First-principles data

According to r²SCAN, TiIrCo2 (No. 123) (at the lattice parameters of TiIrPt2) (remark: doubtful) has an average nearest-neighbor distance ⟨dNN⟩ of 2.730 Å and an average distance from the Co site to its 12 nearest neighbors of 2.752 Å.
At the PBEsol level, CuTlGeS4 (I-4) (on the lattice of CuInGeS4) shows an average nearest-neighbor distance ⟨dNN⟩ of 2.284 Å and an average distance from the Tl site to its 4 nearest neighbors of 2.546 Å.